DFT results

Ca$_{6}$Ni$_{3}$Pd$_{2}$Rh (Immm) / PET-OMat-S (machine-learned potential) / shear modulus (Hill average) 10.28 GPa / Young's modulus (Hill average) 29.02 GPa / highest zone-centre vibration of the computed cell 222.8 cm⁻¹ / energy of mixing from Ca2NiPd and Ca2NiRh in the Fm-3m structure 1.844 meV/atom / Poisson's ratio (Hill average) 0.412 / longitudinal speed of sound in a polycrystal 3.745 km/s
Al$_{2}$GeS (I$\bar{4}$2d), under biaxial strain of -1.5% in the (110) plane / HSE06 hybrid DFT / strain normal to the (110) plane 0.920 %
TlCuS (P4/nmm), lattice fixed to that of TlCuSe / MS2 / calculated smallest direct gap 0.846 eV
TaInS$_{2}$ (P$\bar{6}$m2) / r2SCAN meta-GGA / lattice constant a 3.313 Å / lattice constant c 8.802 Å / density 7.143 g/cm³ / mean distance to the nearest neighbour 2.560 Å / shortest distance from In to its first shell of neighbours 2.847 Å / longest distance from In to its first shell of neighbours 2.847 Å